Calculated properties

According to PET-MAD-S 1.6 (machine-learned potential), WMo3C4 [#44] has an E_form of -0.20 eV atom⁻¹.
At the PET-OMat-S (machine-learned potential) level, GaAl4As3Sb2 [#160] shows an E_form of -0.28 eV atom⁻¹.